Computed values

| Compound | Case | Functional | Remark | net Bader charge on the Zr atom involved in the reaction at the transition state [e] | net Bader charge on the O atom involved in the reaction at the transition state [e] | net Bader charge on the Br atom involved in the reaction at the transition state [e] | net Bader charge on the H atom involved in the reaction at the transition state [e] |
|---|---|---|---|---|---|---|---|
| hydroxylated monoclinic ZrO2(-111) with 2.3 terminal OH, 2.3 bridging OH and 2.3 H2O per nm² | etch step HBr(g) → Br (on 1 Zr) + H (on 1 O) (HBr splitting its H-Br bond, starting over Zr and O), periodic slab with a lateral area of 1.33 nm² | r²SCAN+rVV10 | charges from the smooth valence density | 2.66 | -1.35 | -0.15 | 0.17 |